Calculated properties

[DFT-HSE06] Zr3CoAu5Al3 (space group Imm2): cell volume per atom = 17.3 A^3/atom